When a 2D slab of ordered Hf0.75Ti0.25S0.5Se1.5 (C2) (1 monolayer) is calculated with HSEsol, the ionisation energy is 6.11 eV.
We ran DFT-LDA on a (100)-oriented ordered Mg0.5Zn0.5Se surface (Pmn21) (thickness t = 6.1 Å) and found that its ionisation energy is 6.06 eV.
When a (010)-oriented gadolinium tantalate surface (P2/c) (thickness t = 16.4 Å) is calculated with HISS, the ionisation energy is 9.19 eV.
We ran DFT (PBEsol) on a (100)-oriented Cs2NiCl5 surface (I4mm) (thickness t = 7.2 Å) and found that its ionisation energy is 6.07 eV.
We ran DFT (r2SCAN) on a 2D slab of CaTlTeI (R3m) (2 layers thick) (remark: doubtful) and found that its ionisation energy is 6.14 eV.
When a sheet of SbGaTe3 (P21/m) (1 layer) is calculated with SCAN+rVV10, the ionisation energy is 4.91 eV.
We ran DFT-LDA on the (11-20) surface of Cs2LiIrBr6 (P-3m1) (7.4 Å film) and found that its ionisation energy is 5.27 eV.
When a (11-20)-oriented Pb3SnO6 surface (R-3) (thickness t = 11.9 Å) is calculated with DFT (PBEsol) (remark: doubtful: this method may have relaxed the cell to another structure than the given one), the ionisation energy is 5.39 eV.
We ran SCAN on a (010)-oriented BaCaCdPAs surface (Cmc21) (thickness t = 8.6 Å) and found that its ionisation energy is 2.38 eV.
When a (001)-oriented lead dioxide surface (Pnma) (thickness t = 5.6 Å) is calculated with hybrid DFT (HSE06), the ionisation energy is 8.40 eV.
When the (010) surface of InGaAl2P2Sb2 (Cm) (8.3 Å film) is calculated with DFT (r2SCAN), the ionisation energy is 4.91 eV.
We ran PBEsol+D3 on a 2D slab of ε-indium monoselenide (1 monolayer) and found that its ionisation energy is 5.97 eV.
We ran hybrid DFT (HSE06) on a (11-20)-oriented CdZn2S2Se surface (R3m) (thickness t = 7.9 Å) and found that its ionisation energy is 6.50 eV.
We ran r2SCAN+D3(BJ)-ATM on a (100)-oriented Na2CdTiO4 surface (I-4) (thickness t = 5.1 Å) and found that its ionisation energy is 5.25 eV.
We ran r2SCAN+D3(BJ) on a 2D slab of ordered AuBr0.5I0.5 (P42cm) (2 layers thick) (remark: doubtful) and found that its ionisation energy is 4.49 eV.
When a neutral tellurium vacancy defect (site 2 of 3) in a sheet of Sb6STe8 (30 atoms per supercell) is calculated with DFT (PBEsol) (remark: doubtful), the ionisation energy is 4.79 eV.
When a (010)-oriented ordered Mg0.5Hg0.5S surface (Cm) (thickness t = 8.2 Å) is calculated with DFT (PBEsol), the ionisation energy is 6.13 eV.
We ran rVV10 on a 2D slab of YHBrI (P63mc) (4 layers thick) (remark: doubtful) and found that its ionisation energy is 5.55 eV.
We ran DFT (r2SCAN) on a bromine atom occupying a selenium lattice site in a sheet of SnZnSSe (25% Br substitution) (remark: doubtful) and found that its ionisation energy is 5.18 eV.
When a (100)-oriented CuCd2InS4 surface (I-42m) (thickness t = 8.5 Å) is calculated with DFT (PBEsol), the ionisation energy is 4.94 eV.
When a (110)-oriented GaAlNAs surface (P2221) (thickness t = 3.6 Å) is calculated with hybrid DFT (HSE06), the ionisation energy is 6.04 eV.
We ran hybrid DFT (HSE06) on a (100)-oriented Ca2HfO4 surface (Pbam) (thickness t = 5.7 Å) and found that its ionisation energy is 5.92 eV.
We ran hybrid DFT (HSE06) on a (010)-oriented ordered Sn0.25Ge0.75Se0.75Te0.25 surface (Cm) (thickness t = 6.1 Å) and found that its ionisation energy is 5.35 eV.
When a (100)-oriented Cs2NiH4 surface (I4/mmm) (thickness t = 15.2 Å) is calculated with hybrid DFT (HSE06), the ionisation energy is 4.11 eV.
We ran DFT-LDA on a (100)-oriented beryllium diphosphide surface (P21/c) (thickness t = 7.9 Å) and found that its ionisation energy is 5.26 eV.
We ran MS1 on the (010) surface of Ga3Al2P4Sb (Cm) (7.9 Å film) and found that its ionisation energy is 5.49 eV.
When a 2D slab of AuPS2 (Pm) (3 layers thick) is calculated with rev-vdW-DF2 (remark: doubtful), the ionisation energy is 4.77 eV.
We ran DFT (r2SCAN) on the (100) surface of BaCaGe (Pnma) (17.0 Å film) and found that its ionisation energy is 3.67 eV.
We ran hybrid DFT (HSE06) on a (11-20)-oriented calcium nitride surface (P-3m1) (thickness t = 9.6 Å) and found that its ionisation energy is 3.22 eV.
When a (010)-oriented Pb2CdSe2Te surface (Immm) (thickness t = 12.1 Å) is calculated with DFT (r2SCAN), the ionisation energy is 4.48 eV.
We ran hybrid DFT (HSE06) on a (110)-oriented potassium pentaselenide surface (C2/m) (thickness t = 12.3 Å) and found that its ionisation energy is 3.90 eV.
When the (11-20) surface of NiPtO3 (R-3) (10.3 Å film) is calculated with r2SCAN+rVV10 (remark: not the ground state), the ionisation energy is 6.45 eV.